crystal & system & functional & remark & result \\
\hline
substitutional Ni at the Ti site 0.6 Å below the Si/Ti-terminated C54-TiSi$_{2}$(131) surface & lattice parameters a < b < c & rev-vdW-DF2 & - & z(Ni) − z(top atoms of clean surface) -0.94 Å; off-site displacement of Ni 0.34 Å; shortest Ni–Si distance 2.38 Å; partial charge on Ni from Bader analysis -0.34 e; maximum atomic displacement d$_{max}$ in the host 0.23 Å \\
Ni in place of one Ti atom 0.2 Å below the TiN(100) surface & - & rev-vdW-DF2 & run without spin, though it may be magnetic & z(Ni) − z(top atoms of clean surface) -0.13 Å; off-site displacement of Ni 0.51 Å; shortest Ni–N distance 1.90 Å; shortest Ni–Ti distance 2.49 Å; partial charge on Ni from Bader analysis 0.52 e; maximum atomic displacement d$_{max}$ in the host 0.13 Å \\
Ni in place of one Ti atom 2.2 Å below the Ti(0001) surface & - & rev-vdW-DF2 & magnetic, but relaxed without spin & z(Ni) − z(top atoms of clean surface) -2.36 Å; off-site displacement of Ni 0.20 Å; shortest Ni–Ti distance 2.46 Å; partial charge on Ni from Bader analysis -1.62 e; maximum atomic displacement d$_{max}$ in the host 0.51 Å \\
Ru(10$\bar{1}$1) with one top-layer Ru atom replaced by Ni & - & rev-vdW-DF2 & - & z(Ni) − z(top atoms of clean surface) -0.06 Å; off-site displacement of Ni 0.06 Å; shortest Ni–Ru distance 2.52 Å; partial charge on Ni from Bader analysis -0.03 e; maximum atomic displacement d$_{max}$ in the host 0.04 Å \\